{"formula": "AgCuZr2", "sg": "Pmma", "xc": "r²SCAN", "Zr 4d orbital occupancy per atom": 3.1, "E_F-referenced center of mass of the occupied Zr 4d partial DOS [eV]": -1.65, "Cu 3d orbital occupancy per atom": 9.7, "E_F-referenced center of mass of the occupied Cu 3d partial DOS [eV]": -3.16, "Ag 4d orbital occupancy per atom": 9.7, "E_F-referenced center of mass of the occupied Ag 4d partial DOS [eV]": -5.65}